Computed values

low-density amorphous InGaZnO$_{4}$ (4.75 g/cm³), O atom (bonded to 2 In and 1 Ga; 3.52 Å from the defect) at an O vacancy holding one H (charge -1; as H on metal; the missing O was bonded to 3 In; nearest metals In at 2.0 Å, In at 2.6 Å, In at 2.9 Å, Zn at 3.1 Å and In at 3.6 Å)
functional: HSE06 on r2SCAN geometries
remark: such values missed their lab check; a learned potential made the glass; metals trap two of the electrons, and in HSE06 such forms are almost never as stable as charge +1
¹⁷O NMR quadrupolar coupling parameter C_Q: -4.37 MHz